Simulation summary

## reaction O2* → 2 O* on Si-terminated ZrSi2(021) (axes c < a < b)
harmonic transition-state theory on optB88-vdW//rev-vdW-DF2 results
remark: the same calculation in rev-vdW-DF2 missed its lab check on barriers; it probably has a faster way to split; the saddle is mainly another motion than the bond's breaking
log10 of the rate constant of the forward reaction in s⁻¹ at 200 °C: 12.0
log10 of the rate constant of the forward reaction in s⁻¹ at 300 °C: 12.1
log10 of the rate constant of the forward reaction in s⁻¹ at 400 °C: 12.2
300 °C reverse rate constant per site at unit coverages, log10(k/s⁻¹): -31.8
reactive sticking coefficient at 300 °C (log10): 0.0

## bare Ag(111) substrate, ordered monolayer of the thiol C6HF5S (R-SH → RS* + ½ H2, R = pentafluorophenyl), Γ = 3.97 molecules nm⁻², 2/cell
BEEF-vdW on rev-vdW-DF2 geometries results
remark: not checked against measurements; without the metal adatoms that real thiolates bind
per-molecule reaction energy ΔEr (from the uncoated surface and gaseous reactant, ΔEr < 0 favorable): -0.60 eV

## third intermediate in the aqueous cleavage of the Ti-O bond of Ti(OSiH3)2(OH)-OSiH3 (a cluster model of a silicate of Ti) by HF2⁻, 3 further explicit waters, etchant at 1 mol/L, a path on which the metal first binds the new group; at this point: with the bond whole and a new group other than water on the metal
B3LYP-D4/C-PCM results
titanium–oxygen separation along the bond to the leaving group: 2.232 Å

## added nitrogen atom in amorphous Ir45Ta55, one cell, ground-state site, nearest neighbors Ta at 2.08, 2.12, 2.18, 2.23, 2.31 and 2.48 Å
r2SCAN results
remark: a learned potential made the glass
N net atomic charge (Bader partitioning): -1.75 e
estimated partial volume per N atom: 3.8 Å^3
largest displacement magnitude among host atoms (on Ta): 0.60 Å

## Ru(EtCp)2 adsorbed on Al-terminated RuAl(100) precovered with 1.9 CH3CH(CH2)CH3 per nm², slab cell with a surface area of 1.61 nm²
rev-vdW-DF2 results
adsorbate net charge from Bader charge analysis: -0.11 e
adsorption-induced work function shift Δφ: -0.36 eV
highest unscaled harmonic adsorbate frequency ω_max: 3146 1/cm

## hydroxylated hexagonal La2O3(0001), with 10.0 OH per nm², surface O atom (bonded to 2 H and 2 La; donating an H bond to O; 0.2 Å below the adsorbate-free surface's top heavy atom) beside reacted Cl2 (split into 2 × Cl (on La)), coverage 0.83 per nm²
r2SCAN ΔSCF on r2SCAN+rVV10 geometries results
remark: its lab check passed, but had no case like this; one of several forms of this termination; the surface is metastable, as it has a lower form; the substrate's O line converged slowly; other products may be lower
O 1s CLS in the initial-state approximation, relative to the substrate peak: 2.78 eV

## a-In-Ga-O (cation ratio In:Ga = 1:2), In atom (bonded to 7 O; 3.02 Å from the defect) at interstitial H (charge -1; as a hydroxyl; nearest metals Ga at 2.3 Å, Ga at 2.5 Å, In at 2.5 Å, Ga at 2.9 Å and In at 3.0 Å)
HSE06 on r2SCAN geometries results
remark: such values missed their lab check, which had only other elements; a learned potential made the glass; metals trap two of the electrons, and in HSE06 such forms are almost never as stable as charge +1; includes a lasting rearrangement of the glass
indium-115 quadrupolar coupling C_Q: 254 MHz

## dissociation of adsorbed H2 into 2 H adatoms on Ir(111) at a Cp coverage of 2.5 nm⁻², slab cell with a surface area of 1.61 nm²
optB88-vdW//rev-vdW-DF2 results
remark: the same calculation in rev-vdW-DF2 missed its lab check on clean surfaces' barriers; the saddle is mainly another motion than the bond's breaking
forward barrier Ea,fwd, referenced to the adsorbed reactant: 0.25 eV
reverse reaction barrier with respect to separately adsorbed products: 0.98 eV
ETS relative to the gas-phase reactant: 0.11 eV

## monoclinic (P21/c) ZrO2 with S on 1.56% of the anion sites, stress-free, Zr32O63S cell
r2SCAN+rVV10 results
effective coordination number of Zr: 6.7
average first-shell bond length of Zr: 2.148 Å
effective coordination number of O: 3.4
average first-shell bond length of O: 2.146 Å
effective coordination number of S: 3.4
average first-shell bond length of S: 2.486 Å

## MgO (Fm-3m), Cr migration by the interstitial mechanism, path: the lowest for long-range travel, charge +1
r2SCAN results
remark: the supercell may bias an open shell's anisotropy; not checked against measurements
lowest slope of migration energy vs. tensile biaxial strain in the (001) plane among hop orientations: -290 meV/%
strain derivative of the migration barrier for biaxial strain in the (001) plane (tensile positive), maximum over orientations: 136 meV/%
min. dE_m/dε over orientations (uniaxial stress ∥ [110], tensile ε > 0): -169 meV/%
maximum strain derivative of the migration barrier over orientations, uniaxial stress along [110] (tensile strain positive): 64 meV/%

## ordered GeSe0.75S0.25 (P-1), point defect P_Se, ordered alloy, site 2i (3 × Ge, avg. 2.56 Å), optimal growth for this defect, Δμ(P) = -0.09 eV, Δμ(Se) = -0.48 eV vs. pure elements
r2SCAN+rVV10 with HSE06 band edges results
remark: not checked against measurements
energy of formation for net charge +1 with the electron chemical potential at the VBM: 1.22 eV
energy of formation for net charge -1 with the electron chemical potential at the VBM: 1.15 eV
energy of defect formation with the Fermi level at the gap centre: 0.43 eV

## intermediate in the aqueous cleavage of the Si-N bond of Si(SiH3)3-NHSiH3 (a cluster model of silicon-rich nitride) by HF with H3O⁺, 3 further explicit waters, etchant at 1 mol/L, its parts already together, associative path; at this point: adduct
ωB97M-V/SMD//B3LYP-D4 results
Wiberg index of the scissile Si–N bond to the leaving group: 0.36
IAO charge on the central Si atom: 0.44 e
IAO charge q(N) of the leaving atom: -0.95 e
Si-F Wiberg bond order (new bond): 0.36

## titanium-doped rutile GeO2 (P42/mnm), 6.25% Ge-site substitution, 2.2×10²¹ cm⁻³, periodic dopants in charge state q = 0, undoped lattice parameters from r2SCAN, w/o SOC
r2SCAN results
remark: not checked against measurements
doped-to-undoped conduction band velocity ratio at the filling level for one electron per dopant, corrected for supercell band folding: 1
conduction-band unfolding weight at the nominal Fermi energy for one electron per impurity: 90 %
fraction of conduction-band weight on titanium at the level one electron per dopant would fill to: 2.2 %
contribution of the replaced host atom to the conduction band before doping, at the Fermi level for one electron per dopant: 3.3 %

## uncoated AlN(10-10) substrate, ordered monolayer of the carboxylic acid C3H6O2 (R-COOH → RCOO* + H*, R = ethyl, H* on a surface anion), Γ = 2.59 molecules nm⁻², 2/cell
rev-vdW-DF2 results
remark: this kind of calculation missed its lab check
height of the monolayer's topmost atom above that of the uncoated surface, excluding hydrogen atoms: 3.9 Å

## diffusion of the Al self-interstitial along the coincidence interface of Al3Sc(111) with N-terminated wurtzite AlN(000-1), matched at 4:13 surface cells, rotated by 13.9°, AlN strained by 3.2% and 3.2%
r2SCAN results
remark: this method missed its lab check; an idealized interface
activation energy for migration along [10-1]: 1.48 eV
activation energy for migration along [-12-1]: 1.48 eV
migration barrier along the easiest direction, referenced to bulk: 1.41 eV
migration barrier in the easiest direction minus the bulk's, plus the segregation energy: -1.46 eV

## a-InGaZnO (In:Ga:Zn = 1:4:1), O atom (bonded to 1 In and 2 Ga at 1.86 to 2.12 Å), quenched sample no. 8, free of defects
LAK on r2SCAN geometries results
remark: such values missed their lab check; a learned potential made the glass
¹⁷O NMR quadrupolar coupling parameter C_Q: 5.95 MHz

## YAG garnet, point defect Cu_Al, Wyckoff 16a site, 6-fold coordinated by O, mean neighbour distance 1.92 Å
r2SCAN results
distance between Cu and its nearest neighbor O in the -2 charge state: 2.17 Å
Cu dopant offset from the lattice site at q = -2: 0.03 Å

## bare Ru(0001), band of the S-C stretch of CH2 bonded to C and S (one mode per cell) at the reacting site after the step EtSH → SEt* + H* (EtSH dissociates at a bond to H), 1.0 nm² cell
PBEsol results
remark: the product may have lower forms
d_avg of the bonds involved in the stretching mode: 1.834 Å

## zinc-blende gallium arsenide, point defect Pt_Ga, charge -2, spin 1/2, about Cs symmetry, nucleus: Ga with 4 As at 2.42 to 2.47 Å, 3.89 Å from the atom with the most spin
HSE06 results
remark: the isotropic part lacks core polarization
smallest-magnitude principal value of the ⁶⁹Ga hyperfine tensor: 110 MHz
intermediate-magnitude principal value of the ⁶⁹Ga hyperfine tensor: 111 MHz
⁶⁹Ga principal hyperfine coupling constant (largest in magnitude): 123 MHz

## α-cristobalite SiO2(101) with 4.9 single silanols per nm², band of the bend of OH bonded to Si (mixed with the Si-O stretch of OH bonded to Si; motion of the slab's own bonds; the lower in wavenumber of 2 such; one mode per cell) at the reacting site before the step Hf-O-H* + SiMe3(NMe2) → Hf-O-SiMe3* + HNMe2 (earlier: HfCl4 binds at O-H and loses Cl as HCl, then H2O replaces the grafted group's Cl with OH, releasing HCl (three times)), 1.6 nm² cell
r2SCAN+rVV10 results
band composition (share of the assigned motion): 67 %

## bilayer of SnSSe (S-Sn-Se from the bottom) on GaSe midway between AbbA BcA and AbbA CaB stacking, stacking order: bottom → top, anions: uppercase, in-plane lattices: strained to match
HSE06-D3(BJ) on r2SCAN+rVV10 geometries results
remark: not checked against measurements
ΔV (top vacuum − bottom vacuum): 280.4 mV

## monoclinic HfO2 (P21/c), F on O's site next to Y on Hf's site, charge +1, spin 1/2, on the O site with 3 Hf at a mean 2.08 Å, about C1 symmetry, nucleus: O with 3 Hf at 2.04 to 2.16 Å, 2.83 Å from the atom with the most spin
r2SCAN on HSE06 geometries results
Voronoi atomic spin population ρ: 0.053 electrons

## aqueous cleavage of the Si-C bond of SiH-CH2 at a corner of the cage Si4(CH2)6, whose other corners bear H (a cluster model of SiC) by water, associative route in pure H₂O, 3 explicit waters in addition to the reactants
LC-ωPBE-D3(BJ)/SMD//B3LYP-D4 results
remark: this method missed its lab check
Gibbs free energy barrier at 25 °C (largest rise from the reactants or any preceding minimum): 226.3 kJ mol⁻¹
log10 of the per-bond transition state theory rate in s⁻¹ at 25 °C in pure H2O: -26.9

## ligand redistribution TaH2(CH3O)3(g) + BH3(g) → TaH3(CH3O)2(g) + BH2OCH3(g)
collision-limit rate theory on PBE0-D3(BJ)//ωB97X-D3(BJ) results
remark: not checked against measurements; no saddle was found, and the real rate may be far lower; the pair may be trapped as a complex
upper limit to log₁₀ k at 100 °C (high-pressure limit, k in cm³ molecule⁻¹ s⁻¹): -9.2
upper limit to log₁₀ k at 200 °C (high-pressure limit, k in cm³ molecule⁻¹ s⁻¹): -9.2
upper limit to log₁₀ k at 300 °C (high-pressure limit, k in cm³ molecule⁻¹ s⁻¹): -9.1
upper limit to log₁₀ k at 400 °C (high-pressure limit, k in cm³ molecule⁻¹ s⁻¹): -9.1